First-principles data

| Compound | Space group | Case | Method | Result |
|---|---|---|---|---|
| TiGeSi | Fdd2 | (010) surface, 4.3 Å film | DFT-PBE | DOS within ~0.2 eV of E_F 0.746 states/eV per atom |
| CaWO4 | I41/a | (001) surface, 11.5 Å film | DFT-PBE | IP 7.61 eV |